DFT results

Compound, Space group, Case, Method, WF [eV]
ScHfIrPd, F-43m, "(110) surface, 9.2 Å film", vdW-DF-C09, 3.6